DFT results

| Compound | Space group | System | experiment | Functional | Remark | Result |
|---|---|---|---|---|---|---|
| CuSO₄ | Pmn2₁ | - | CuSO4 (CuSO4 type, Pnma): ordered moment = 0.8 μB (for Cu, neutron diffraction) | GGA-PBE | - | density of states within about 0.4 eV of the Fermi energy 0.369 states/eV per atom; near-E_F spin polarization -26.36 %; maximum site-projected spin moment 0.345 Bohr magnetons |
| ZrSi | Cmcm | - | - | GGA-PBE | - | density of states within about 0.4 eV of the Fermi energy 0.428 states/eV per atom |
| CoNi₃Pt₈ | Pm-3m | - | - | GGA-PBE | - | density of states within about 0.4 eV of the Fermi energy 1.381 states/eV per atom; near-E_F spin polarization -42.93 %; maximum site-projected spin moment 2.048 Bohr magnetons |
| Zr₃AlC₂ MAX phase | P6₃/mmc | - | - | LDA | - | density of states within about 0.4 eV of the Fermi energy 0.307 states/eV per atom |
| NbCo₆Ge₃Si₃ | P6mm | - | - | GGA-PBE | - | density of states within about 0.4 eV of the Fermi energy 0.649 states/eV per atom |
| PbSiCSn | P3m1 | - | - | r²SCAN | - | density of states within about 0.4 eV of the Fermi energy 0.334 states/eV per atom |
| Mn₂AsCl | P4mm | - | - | LDA | - | density of states within about 0.4 eV of the Fermi energy 0.274 states/eV per atom; maximum site-projected spin moment 3.920 Bohr magnetons |
| LaPrZn₆Si₄ | P6/mmm | +1.2% (0001) biaxial strain | - | r²SCAN | - | density of states within about 0.4 eV of the Fermi energy 0.664 states/eV per atom; near-E_F spin polarization 35.48 %; maximum site-projected spin moment 2.360 Bohr magnetons |
| Sr₂Cu₃O₄I₂ | I4/mmm | - | - | GGA-PBE | doubtful | density of states within about 0.4 eV of the Fermi energy 0.315 states/eV per atom; maximum site-projected spin moment 0.001 Bohr magnetons |
| hcp In | - | - | - | revPBE | - | density of states within about 0.4 eV of the Fermi energy 0.483 states/eV per atom |
| ordered W₀.₇₅Mo₀.₂₅B₂ | P3m1 | -0.8% [0001] uniaxial strain | - | GGA-PBE | - | density of states within about 0.4 eV of the Fermi energy 0.277 states/eV per atom; strain energy per atom 1.212 meV/atom; σ_uniaxial (tensile > 0) -5.090 GPa |
| Ba₂AuInCl₈ | P4mm | at 1 GPa | - | PBE+D3(BJ) | doubtful | density of states within about 0.4 eV of the Fermi energy 0.129 states/eV per atom |